crystal & symmetry & system & functional & remark & result \\
\hline
a regular C-C bond with added H near the interface of SiO2 on the polar faces of 4H-SiC (model 4) & - & 1.1 Å into the 4H-SiC from interface 1, the Si face, (0001), of 4H-SiC against SiO2 & HISS & one site in one model; the passivant doesn't stay bonded at the defect; the defect moves or rebonds away from this site; the same calculation in HSE06 missed its lab check & thermodynamic transition level ε(+1/0) relative to the 4H-SiC valence band maximum 1.83 eV; thermodynamic transition level ε(0/-1) relative to the 4H-SiC valence band maximum 2.67 eV \\
Hf0.5Zr0.5O2 with the monoclinic P21/c structure, Mg acceptors on 6.25% of the cation sublattice, O-site vacancies (3.12%) providing charge compensation & - & cell and ions relaxed to zero stress, single Hf15Zr15Mg2O62 SQS cell & HSE06 on r²SCAN+rVV10 geometries & not checked against measurements & energy relative to the polar o-phase (Pca2_1) -66.2 meV per formula unit \\
zinc-blende GaSb & - & Mg substitutional on Ga (Mg_Ga), q = -1, n_def = 1 × 10²⁰ cm⁻³, no scattering by free carriers & HSE06 (partly with r²SCAN force constants) + T-matrix and Boltzmann transport & the same calculation in r2SCAN missed its lab check on dopants that give free carriers; the defect's scattering is probably a little low & phonon thermal conductivity degradation (T = 300 K) 38 %; defect contribution to the thermal resistivity at room temperature 15 m K/kW \\
bond scission of adsorbed W(CH3)3 that gives W(CH3)2* and CH3* on Si-terminated WSi2(112) with the tetragonal crystal structure & - & - & r²SCAN+rVV10//rev-vdW-DF2 & the same calculation in rev-vdW-DF2 missed its lab check; the saddle has no imaginary mode on a rigid slab; further bonds break past the saddle & activation energy from the adsorbed reactant 0.26 eV \\
4H-Ag & P63/mmc, #194 & geometry optimized at the r²SCAN level & r²SCAN+SOC & - & ballistic conductance per unit area across the (0001) plane 0.848 ×10¹⁵ S/m²; ballistic conductance per unit area across the (10-10) plane 0.855 ×10¹⁵ S/m²; ballistic conductance per unit area across the (11-20) plane 0.911 ×10¹⁵ S/m²; ballistic conductance per unit area across the (10-11) plane 0.859 ×10¹⁵ S/m² \\
c-BP & - & Cr substitutional on B (Cr_B), q = +1, S = 2/2, without phonon–carrier scattering, n_def = 1×10²⁰ cm⁻³ & HSE06 (partly with r²SCAN force constants) + T-matrix and Boltzmann transport & the same calculation in r2SCAN missed its lab check on dopants that give free carriers; leaves out scattering by the defect's spin or reorientation; from a small supercell, whose images affect the defect strongly & lattice contribution to the thermal conductivity at 200 K 241 W/(m·K); lattice contribution to the thermal conductivity at 400 K 122 W/(m·K); lattice contribution to the thermal conductivity at 600 K 89.3 W/(m·K) \\
SiHCl3 on the Ru/Si-terminated CsCl-type RuSi(110) surface & - & - & detailed balance with unit sticking on optB88-vdW//rev-vdW-DF2 & the same calculation in rev-vdW-DF2 missed its lab check on binding energies; some starts fell apart, so it may be short-lived & log₁₀ of the desorption rate coefficient in s⁻¹ at 200 °C 12.1; log₁₀ of the desorption rate coefficient in s⁻¹ at 300 °C 12.6; log₁₀ of the desorption rate coefficient in s⁻¹ at 400 °C 13.0 \\
NH* + O* → OH* + N* on an Al-terminated Al3Ta(110) slab & - & - & rev-vdW-DF2 & this method missed its lab check & activation barrier with respect to the separately adsorbed reactants 1.13 eV \\
interstitially incorporated Na in amorphous TiSi2O6 & - & charge state q = +1, lowest-energy site per supercell, averaged over supercells & r²SCAN & this method missed its lab check; a learned potential made the glass & shortest interatomic distance from Na 2.41 Å \\
Cl–V pair (neutral atoms, isolated) & - & lowest-energy electronic solution found, head-on encounter, energy as ECM & scalar-relativistic ωB97M-V & not checked against measurements & minimum internuclear distance at a collision energy of 1 eV 1.627 Å; minimum internuclear distance at a collision energy of 3 eV 1.559 Å; minimum internuclear distance at a collision energy of 10 eV 1.407 Å; minimum internuclear distance at a collision energy of 30 eV 1.196 Å; minimum internuclear distance at a collision energy of 100 eV 0.922 Å; minimum internuclear distance at a collision energy of 300 eV 0.703 Å \\
2H-MoS2 & P63/mmc & C on S's site next to Cl on S's site, 2H polytype, at the measured lattice, charge -1, C3v symmetry, local vibrational mode: the 2nd highest of 2 & HSE & - & vibrational frequency in the harmonic approximation 619 1/cm \\
Na–Ta pair (neutral atoms, isolated) & - & lowest-energy electronic solution found, head-on encounter, energy as ECM & scalar-relativistic ωB97M-V & not checked against measurements; lacks spin-orbit coupling, which matters here & minimum internuclear distance at a collision energy of 1 eV 2.183 Å; minimum internuclear distance at a collision energy of 3 eV 1.921 Å; minimum internuclear distance at a collision energy of 10 eV 1.561 Å; minimum internuclear distance at a collision energy of 30 eV 1.280 Å; minimum internuclear distance at a collision energy of 100 eV 0.982 Å \\
clean W(110) & - & tetrakis(dimethylamido)hafnium adsorbed on a full inhibitor layer of butanethiol (bound by BuSH → C4H9* + S* + ½ H2; 2.7 per nm²), 1.48 nm² slab cell, gas phase at 10 Pa & transition-state theory on optB88-vdW//r²SCAN+rVV10 & not checked against measurements; with estimated vibrations & log10 θeq of the intact molecule at 250 °C, neglecting reactions -5.5 \\
elementary step Ti(CH3)Cl3* + H* → TiCl3* + CH4* on N/Ti-terminated TiN(100) & - & - & r²SCAN+rVV10//rev-vdW-DF2 & this method puts whole depositions too far uphill & reaction energy for separately adsorbed reactants and products 0.14 eV \\
amorphous In-Ga-Zn oxide (In:Ga:Zn = 4:2:3) & - & O atom (of a hydroxyl; neighbours Zn at 2.02 Å (which has 5 O), Zn at 2.03 Å (4 O), In at 2.45 Å (6 O); H at 0.973 Å; 0.97 Å from the defect) at interstitial H (charge +1; as a hydroxyl; nearest metals Zn at 2.4 Å, In at 2.5 Å, Zn at 2.5 Å, In at 2.6 Å and In at 2.6 Å) & LAK on r²SCAN geometries & such values missed their lab check; a learned potential made the glass & ¹⁷O NMR quadrupolar coupling parameter C_Q -6.68 MHz; electric field gradient asymmetry parameter 0.39 \\
first transition state for cleavage of the Si–O bond in the SiO2 cluster model Si(OH)3-OSiH3 by OH⁻ in aqueous solution & - & 2 further explicit waters, etchant at 1 mol/L, associative path; at this point: Si-O forms & ωB97M-V/SMD//B3LYP-D4 & - & Wiberg bond order (WBO) of the silicon–oxygen bond to the leaving group 0.64; IAO partial charge of the central Si 1.89 e; q_IAO(leaving O) -1.04 e; WBI(Si–O, forming) 0.22 \\
B20 PtAl & - & geometry optimized at the r²SCAN level & GGA-PBEsol & - & ballistic conductance per unit area across the (001) plane 0.209 ×10¹⁵ S/m²; ballistic conductance per unit area across the (110) plane 0.203 ×10¹⁵ S/m²; ballistic conductance per unit area across the (111) plane 0.209 ×10¹⁵ S/m² \\
a-Si3N4 with 4.3 NH2/nm² and 4.3 NH/nm² & - & H2 adsorbed on a full inhibitor layer of butanoic acid (bound by nPrCOOH + NH2* → C4H7O2* + NH3; 4.3 per nm²), 1.16 nm² surface unit cell & r²SCAN+rVV10 & this method missed its lab check on layers' densities and losses; one patch of a glass that a learned potential made; the slab has a lower form & molecular adsorption energy (negative if bound) -0.09 eV \\
the gas-phase dissociative ionization e⁻ + AsF2Cl → AsFCl⁺ + F + 2 e⁻ & - & - & CCSD(T)//ωB97X-D3(BJ) & not checked against measurements & Eth (thermochemical, 0 K) 13.58 eV \\
gaseous Fe(PF3)⁻ & - & quartet, anion of: (trifluorophosphine)iron & ωB97M-V//ωB97X-D3(BJ) & - & ΔE(quartet → sextet) excluding zero-point energy 0.62 eV \\
clean Ru(0001) & - & reaction C4H7O2* → C4H7O* + O* at a full inhibitor layer of butanoic acid (bound by nPrCOOH → C4H7O2* + ½ H2; 6.3 per nm²), 1.57 nm² surface unit cell & transition-state theory on optB88-vdW//r²SCAN+rVV10 & r2SCAN+rVV10 missed its lab check on layers' densities and losses & forward Arrhenius activation energy at 250 °C 1.38 eV; log10 of the forward rate coefficient in s⁻¹ at 250 °C 0.0; log10 of the forward rate per site in s⁻¹ at 250 °C, ignoring the reverse reaction 0.0 \\
gas-phase reaction BH2Et → BHEt + H & - & - & a collision-limit estimate on r²SCAN-D4//PBE0-D3(BJ) & not checked against measurements & log10 of an upper bound on the high-pressure rate constant in s⁻¹ at 200 °C -28.9; log10 of an upper bound on the high-pressure rate constant in s⁻¹ at 300 °C -20.9; log10 of an upper bound on the high-pressure rate constant in s⁻¹ at 400 °C -15.3 \\
amorphous In-Ga-Zn-O (In:Ga:Zn = 3:1:1) & - & In atom (bonded to 5 O; 2.59 Å from the defect) at an O vacancy holding one H (charge +1; as H on metal; the missing O was bonded to 2 In and 1 Ga; nearest metals Ga at 1.6 Å, In at 2.2 Å, In at 2.6 Å, In at 3.2 Å and In at 3.6 Å) & r²SCAN & such values missed their lab check, which had only other elements; a learned potential made the glass & nuclear quadrupole interaction constant C_Q(¹¹⁵In) 334 MHz; electric field gradient asymmetry parameter 0.12 \\
Ge & Fd-3m, #227 & one-dimensional strain normal to (111), laterally clamped & GGA-PBEsol & - & true tensile stress at 1.2% strain 1.68 GPa; true tensile stress at 3% strain 4.04 GPa; true tensile stress at 6% strain 7.42 GPa; true tensile stress at 9% strain 10.1 GPa; true tensile stress at 12% strain 11.9 GPa; true tensile stress at 15% strain 13.1 GPa \\
HfIr3B4 & P63/m, #176 & geometry optimized at the r²SCAN level & PBEsol + Boltzmann transport with a constant mean free path & the same calculation in r2SCAN missed its lab check; so anisotropic that a polycrystal's value can lie far from the mean & ordinary Hall effect (OHE) coefficient in a weak a-axis magnetic field at 295 K (negative for electrons) -6.75 ×10⁻¹⁰ m³/C; low-field ordinary Hall coefficient RH at 295 K for B ∥ c 1.89 ×10⁻¹⁰ m³/C; orientationally averaged weak-field ordinary Hall coefficient at 295 K -3.87 ×10⁻¹⁰ m³/C \\
rutile GeO2 & - & interstitial As (As_i) & DD-RSH-CAM & - & d_min(As–O), q = +3 1.72 Å; d_min(As–O), q = +1 1.86 Å \\
V_O with added F near the a-HfO2/a-In3GaZn2O8 interface & - & a-In3GaZn2O8 side of interface 1, d = 1.2 Å & HSE & one site in one model; not checked against measurements & binding energy of F relative to a free F atom (positive if bound), charge state +1 before and after binding 5.46 eV \\
interstitially incorporated Be in amorphous SiO2 & - & Fermi level at the middle of the band gap & r²SCAN & not checked against measurements; a learned potential made the glass; no lower charge was tried & energetically favoured charge state 0.00 e \\
reaction HI* + O* → OH* + I* on Al-terminated γ-TiAl(110) & - & - & rev-vdW-DF2 & this method missed its lab check & activation barrier with respect to the separately adsorbed reactants 0.11 eV \\
Ga2O3(010) (β phase, bare surface) & - & reaction Ga(HCOO)3* + 3 H* (on O) → Ga vacancy holding 3 H + Ga(HCOO)3(g) at a top Ga atom (originally bonded to 3 O), surface unit cell of 1.37 nm² & RPBE//r²SCAN+rVV10 & not checked against measurements; a state may be metastable; the surface is metastable, as it has a lower form & energy cost of releasing the etch product from the surface into the gas phase 2.22 eV \\
aqueous half-reaction [Fe(C3H4N2)(H2O)5]³⁺ + e⁻ ⇌ [Fe(C3H4N2)(H2O)5]²⁺ & - & ligand, in any protonation state: imidazole & PBE0-D3(BJ)/SMD//B3LYP-D4 with no outer waters and a literature proton hydration energy & the same calculation in ωB97M-V/SMD missed its lab check; the method's mean absolute error on like measurements is 0.38 V & standard reduction potential on the SHE scale 1.49 V \\
NiAl & Pm-3m & randomly placed Ni atoms on Al sites, 6.1 per 100 lattice sites, or 12% of the Al sites, atoms at rest, averaged over directions & LDA + Kubo-Greenwood on PBEsol geometries & not checked against measurements & electrical resistivity in the T → 0 limit 18.1 μΩ cm; ratio of residual resistivity ρ0 to defect content 3.0 μΩ cm per % of sites \\